Calculated properties

When thermal ALD of Ru on Ru(0001) from Ru(PhEt)(chd), then O2, then NH3 (doses: 10 Pa for 2 s then 100 Pa for 10 s then 100 Pa for 10 s, with 5 s purges, PhEt: ethylbenzene, chd: 1,3-cyclohexadiene) is calculated with a mean-field microkinetic model on optB88-vdW//rev-vdW-DF2 (worse than guessing on published processes) (remark: this model missed its lab check; the model has no sink for the precursor's carbon, so any that stays limits growth; no sign that the precursor is stable), the maximum ALD window temperature in a 50–400 °C scan is 400 °C. When thermal atomic layer deposition of iridium on Ir(211) from the CpIr(CO)₂ precursor and O₃ co-reactant (doses: 10 Pa for 2 s then 100 Pa for 10 s, with 5 s purges) is calculated with a mean-field microkinetic model on optB88-vdW//rev-vdW-DF2 (worse than guessing on published processes) (remark: this model missed its lab check; every site acts as a step edge in the model; the precursor already loosens a ligand as it lands; the model has no sink for the precursor's carbon, so any that stays limits growth; no sign that the precursor is stable; saturation is unsure, as dense layers rebuild the surface; near this end, the outcome rests on a by-product's vapour pressure, which is very unsure), the maximum ALD window temperature in a 50–400 °C scan is 400 °C. We ran a mean-field microkinetic model on optB88-vdW//rev-vdW-DF2 (worse than guessing on published processes) on the RhCp(C2H4)2/NH₃ thermal ALD process for Rh on Rh(211) (doses: 10 Pa for 2 s then 100 Pa for 10 s, with 5 s purges) (remark: this model missed its lab check; every site acts as a step edge in the model; the precursor already loosens a ligand as it lands; the model has no sink for the precursor's carbon, so any that stays limits growth; no sign that the precursor is stable) and found that its maximum ALD window temperature in a 50–400 °C scan is 400 °C. When thermal ALD of IrAl on Al/Ir-terminated IrAl(110) from Ir(C2H4)2Cp, then AlI3, then H2 (doses: 10 Pa for 2 s then 100 Pa for 10 s then 100 Pa for 10 s, with 5 s purges) is calculated with a mean-field microkinetic model on optB88-vdW//rev-vdW-DF2 (worse than guessing on published processes) (remark: this model missed its lab check; the model has no sink for the precursor's carbon, so any that stays limits growth; no sign that the precursor is stable), the maximum ALD window temperature in a 50–400 °C scan is 300 °C. We ran a mean-field microkinetic model on r2SCAN+rVV10//rev-vdW-DF2 (worse than guessing on published processes) on thermal ALD of CoAl on Al/Co-terminated CoAl(110) from CoCp(CO)2, then Al(CH3)2Cl, then H2 (doses: 10 Pa for 2 s then 100 Pa for 10 s then 100 Pa for 10 s, with 5 s purges) (remark: this model missed its lab check; the model has no sink for the precursor's carbon, so any that stays limits growth; no sign that the precursor is stable; the slab's lower magnetic state isn't used; near this end, the cycles swing, perhaps falsely, and their mean is taken) and found that its maximum ALD window temperature in a 50–400 °C scan is 350 °C. When thermal ALD of NiAl on Al/Ni-terminated NiAl(110) from Ni(tmeda)Cl2, then AlI3, then H2 (doses: 10 Pa for 2 s then 100 Pa for 10 s then 100 Pa for 10 s, with 5 s purges, tmeda: tetramethylethylenediamine) is calculated with a mean-field microkinetic model on rev-vdW-DF2 (worse than guessing on published processes) (remark: this model missed its lab check; the model has no sink for the precursor's carbon, so any that stays limits growth; no sign that the precursor is stable; rests on which adsorbates are assumed to crowd each other; the precursor may go on decomposing, so the real window may end far lower; the film may be impure; a dose's limit may be the assumed depth at some temperatures), the maximum ALD window temperature in a 50–400 °C scan is 400 °C. When thermal ALD of Ni2Si on Ni-terminated δ-Ni2Si(100) (axes b < a < c) from Ni(CH2CHCH2)Cp, then Si2Cl6, then H2 (doses: 10 Pa for 2 s then 100 Pa for 10 s then 100 Pa for 10 s, with 5 s purges) is calculated with a mean-field microkinetic model on rev-vdW-DF2 (worse than guessing on published processes) (remark: this model missed its lab check; growth from the precursor alone may be false; the precursor already loosens a ligand as it lands; the model has no sink for the precursor's carbon, so any that stays limits growth; no sign that the precursor is stable; rests on which adsorbates are assumed to crowd each other; the precursor may go on decomposing, so the real window may end far lower; the film may be impure; a dose's limit may be the assumed depth at some temperatures), the maximum ALD window temperature in a 50–400 °C scan is 400 °C. We ran a mean-field microkinetic model on r2SCAN+rVV10//rev-vdW-DF2 (worse than guessing on published processes) on thermal ALD of RhSi on Si-terminated MnP-type RhSi(011) (axes b < a < c) from RhCp(CO)2, then SiH4, then H2 (doses: 10 Pa for 2 s then 100 Pa for 10 s then 100 Pa for 10 s, with 5 s purges) (remark: this model missed its lab check; the model has no sink for the precursor's carbon, so any that stays limits growth; no sign that the precursor is stable; the window has gaps) and found that its maximum ALD window temperature in a 50–400 °C scan is 400 °C. We ran a mean-field microkinetic model on rev-vdW-DF2 (worse than guessing on published processes) on thermal ALD of Mo on Mo(110) from Mo(CH2CHCH2)Cp(CO)2, then N2O (doses: 10 Pa for 2 s then 100 Pa for 10 s, with 5 s purges) (remark: this model missed its lab check; the precursor already loosens a ligand as it lands; the model has no sink for the precursor's carbon, so any that stays limits growth; no sign that the precursor is stable; saturation is unsure, as dense layers rebuild the surface; rests on which adsorbates are assumed to crowd each other; the precursor may go on decomposing, so the real window may end far lower; the film may be impure) and found that its maximum ALD window temperature in a 50–400 °C scan is 400 °C. When thermal ALD of PtSi on Si-terminated PtSi(011) (axes b < a < c) from PtF6, then Si2H6 (doses: 10 Pa for 2 s then 100 Pa for 10 s, with 5 s purges) is calculated with a mean-field microkinetic model on r2SCAN+rVV10//rev-vdW-DF2 (worse than guessing on published processes) (remark: this model missed its lab check; some by-products' volatility is assumed; saturation is unsure, as dense layers rebuild the surface; a dose's limit may be the assumed depth at some temperatures), the maximum ALD window temperature in a 50–400 °C scan is 400 °C. When thermal ALD of RhAl on Al/Rh-terminated RhAl(110) from Rh(CH2CHCH2)3, then Al(N(CH3)2)3, then H2 (doses: 10 Pa for 2 s then 100 Pa for 10 s then 100 Pa for 10 s, with 5 s purges) is calculated with a mean-field microkinetic model on optB88-vdW//rev-vdW-DF2 (worse than guessing on published processes) (remark: this model missed its lab check; the model has no sink for the precursor's carbon, so any that stays limits growth; no sign that the precursor is stable), the maximum ALD window temperature in a 50–400 °C scan is 350 °C. When thermal AB-cycle ALD of MoSi₂ (A = Mo(C₆H₆)₂, B = SiH₄) on Si-terminated tetragonal MoSi₂(112) (doses: 10 Pa for 2 s then 100 Pa for 10 s, with 5 s purges) is calculated with a mean-field microkinetic model on rev-vdW-DF2 (worse than guessing on published processes) (remark: this model missed its lab check; the model has no sink for the precursor's carbon, so any that stays limits growth; no sign that the precursor is stable; saturation is unsure, as dense layers rebuild the surface; rests on which adsorbates are assumed to crowd each other; the precursor may go on decomposing, so the real window may end far lower; the film may be impure), the maximum ALD window temperature in a 50–400 °C scan is 400 °C.